Rb₂KH₂(BH₄) (P3m1) by r²SCAN+rVV10 => formation energy from the elements -0.37 eV atom⁻¹
Li₈B₁₈O (P3̄m1) by DFT-r2SCAN => D_calc 1.81 g/cc, E_compound − E_competing phases 30 meV per atom, energy of cohesion 5.14 eV atom⁻¹